First-principles data

r²SCAN with HSE06's shift predicts that amorphous Ge24Te44Se32 (remark: a learned potential made the glass; this method missed its lab check) has an index of refraction (n) for 1550 nm light of 3.307.